Calculated properties

When S2 Se6 Ta1 W2 Zr1 (#6) is calculated with r2SCAN+rVV10 (remark: doubtful: it includes the strain energy of another functional's geometry), the ΔE_mix vs. Pmm2 TaW2ZrS8 and Pmm2 TaW2ZrSe8 is 11.92 meV atom⁻¹.